Calculated properties

With r²SCAN+rVV10, we obtain for monoclinic SnIrSSe₃ (Pm) a mean distance from the Ir site to its 6 nearest neighbours of 2.457 Å.
With r²SCAN+rVV10, we obtain for monoclinic IrSb₃Se₃S₅ (Cm) a mean distance from the Ir site to its 6 nearest neighbours of 2.420 Å.
Calculations on monoclinic IrRuNiSi₃ (Pm) with GGA-PBEsol yield a mean distance from the Ir site to its 6 nearest neighbours of 2.483 Å.
Calculations on Ir2NbVO8 (Pmmm) with GGA-PBEsol (remark: doubtful) yield a mean distance from the Ir site to its 6 nearest neighbours of 1.984 Å.